solid Ir(C11H18P)(CO) (C11H18P has SMILES CCP(CC)CCc1cc[cH-]c1), molecular crystal, space group Pna21, 4 formula units per primitive cell, hypothetical packing copied from the Rh analogue by rev-vdW-DF2 -> mean distance between bonded iridium and carbon atoms 2.223 Å, mean distance between bonded iridium and phosphorus atoms 2.237 Å, nearest C–H distance between neighboring molecules 2.57 Å, smallest intermolecular H–H separation 2.16 Å, smallest intermolecular C–C separation 3.36 Å, nearest Ir–C distance between neighboring molecules 4.22 Å
solid Ir(C5Me5)(cod), molecular crystal, space group P21/c, 4 formula units per primitive cell, hypothetical packing copied from the Co analogue by rev-vdW-DF2 -> mean distance between bonded iridium and carbon atoms 2.196 Å, nearest C–H distance between neighboring molecules 2.61 Å, smallest intermolecular H–H separation 2.14 Å, smallest intermolecular C–C separation 3.38 Å
solid Ir(C15H23Si2)(cod) (C15H23Si2 has SMILES C[Si](C)(C)c1cc([Si](C)(C)C)[c-]2ccccc12), molecular crystal, space group P21/c, 4 formula units per primitive cell, hypothetical packing copied from the Co analogue by rev-vdW-DF2 -> mean distance between bonded iridium and carbon atoms 2.212 Å, smallest intermolecular H–H separation 2.07 Å, nearest C–H distance between neighboring molecules 2.72 Å, smallest intermolecular C–C separation 3.43 Å
solid Ir(C6H10)(C5H5) (C6H10 has SMILES C=CCCC=C), molecular crystal, space group Pc, 2 formula units per primitive cell, hypothetical packing copied from the Co analogue, an ordered model of a disordered crystal by rev-vdW-DF2 -> mean distance between bonded iridium and carbon atoms 2.201 Å, nearest C–H distance between neighboring molecules 2.64 Å, smallest intermolecular H–H separation 2.08 Å, smallest intermolecular C–C separation 3.51 Å, nearest Ir–C distance between neighboring molecules 3.91 Å